Task: estimate the r²SCAN result for monoclinic CdIn₂Se₂S₂ (space group C2).
Answer: ΔEf -0.75 eV atom⁻¹

Task: estimate the rev-vdW-DF2 result for trigonal ordered W₀.₅Mo₀.₅Se₀.₇₅Te₁.₂₅ (space group P3m1).
Answer: ΔEf -0.31 eV atom⁻¹

Q: What does r²SCAN give for Sn4Se7S (space group R3m) (remark: doubtful: it includes the strain energy of another functional's geometry)?
A: The ΔEf is -0.43 eV atom⁻¹.

Task: estimate the LDA result for monoclinic ordered W₀.₂₅Mo₀.₇₅Te₀.₇₅S₀.₅Se₀.₇₅ (space group Pm) (remark: doubtful: it includes the strain energy of another functional's geometry).
Answer: ΔEf -0.60 eV atom⁻¹

Task: estimate the PBE result for monoclinic ordered Zn₀.₅Cd₀.₅S₀.₅Se₀.₅ (space group Pm).
Answer: ΔEf -0.67 eV atom⁻¹

Task: estimate the PBEsol result for tetragonal niobium phosphide (NbP) (space group I4₁md) (remark: doubtful: it includes the strain energy of another functional's geometry).
Answer: ΔEf -1.11 eV atom⁻¹

Q: What does LDA give for monoclinic ordered Cd₀.₂₅Mg₀.₂₅Zn₀.₅S₀.₇₅Se₀.₂₅ (space group Cm) (remark: doubtful: it includes the strain energy of another functional's geometry)?
A: The ΔEf is -0.92 eV atom⁻¹.

Q: What does PBE+D3(BJ) give for Ca3ZnF8 (space group Pm-3m) (remark: doubtful: it includes the strain energy of another functional's geometry)?
A: The ΔEf is -3.52 eV atom⁻¹.

Task: estimate the PET-OMAD-S (machine-learned potential) result for orthorhombic ordered Si₁.₅Ge₀.₅C (space group Imm2).
Answer: ΔEf 0.07 eV atom⁻¹

Task: estimate the PBEsol result for orthorhombic Na₂MgSeS (space group I2₁2₁2₁).
Answer: ΔEf -1.08 eV atom⁻¹

Task: estimate the PBE+D3(BJ) result for an atomically thin sheet of rhombohedral PtTe (space group R3̄m) (layer number N = 1).
Answer: ΔEf -0.10 eV atom⁻¹

Q: What does PBE give for monoclinic SrMgO₄ (space group P2₁/c) (remark: doubtful: it includes the strain energy of another functional's geometry)?
A: The ΔEf is -1.75 eV atom⁻¹.